Simulation summary

Compound, System, Method, Remark, Result
gaseous (CH3)2SiNSi(CH3)3, -, ωB97M-V//ωB97X-D3(BJ), not checked against measurements, AEA 0.42 eV
gaseous CH2ICF2, -, ωB97M-V//ωB97X-D3(BJ), not checked against measurements, AEA (anion consists of loosely bound fragments) 3.54 eV
gaseous BMeCl2, name: dichloro(methyl)borane, CCSD(T)//ωB97X-D3(BJ), not checked against measurements; the ion is at best metastable, AEA 0.05 eV; anion vertical detachment energy 1.14 eV
gaseous Ge(OH)(dmap), name: (1-dimethylamino-2-propoxo)(hydroxo)germanium, PBE0-D3(BJ)//ωB97X-D3(BJ), not checked against measurements; the ion is at best metastable; a dipole-bound anion wouldn't show in this basis, adiabatic electron affinity (anion optimises to a rearranged structure) -0.24 eV
gaseous BOF, name: fluorooxoboron, B2GP-PLYP-D3(BJ)//ωB97X-D3(BJ), not checked against measurements; the ion is at best metastable, AEA -0.12 eV; anion vertical detachment energy 1.11 eV
gaseous TeO2F2, name: difluorodioxotellurium, B2GP-PLYP-D3(BJ)//ωB97X-D3(BJ), -, AEA 3.29 eV
gaseous ScCp2, name: bis(cyclopentadienyl)scandium, PBE0-D3(BJ)//ωB97X-D3(BJ), not checked against measurements; a ground state's spin is unsure; more diffuse functions might bind the anion more; the ion is at best metastable, AEA 0.08 eV; anion vertical detachment energy 0.24 eV
gaseous TaF4(CO), name: carbonyltetrafluorotantalum, ωB97M-V//ωB97X-D3(BJ), not checked against measurements, AEA 2.20 eV
gaseous ZnMe(CH2Ph), name: (benzyl)(methyl)zinc, B2GP-PLYP-D3(BJ)//ωB97X-D3(BJ), not checked against measurements; the ion is at best metastable, AEA -0.21 eV; anion vertical detachment energy 0.46 eV
gaseous TaS, name: tantalum monosulfide, B2GP-PLYP-D3(BJ)//ωB97X-D3(BJ), "not checked against measurements; includes a large, rough spin-orbit shift; a ground state's spin is unsure", AEA 0.97 eV
gaseous CH3CH2CH2CHOH, -, ωB97M-V//ωB97X-D3(BJ), not checked against measurements; the ion is at best metastable, AEA -0.11 eV
gaseous Si2H5Cl, name: chlorodisilane, PBE0-D3(BJ)//ωB97X-D3(BJ), this method's mean absolute error is over its lab check's limit, AEA 0.28 eV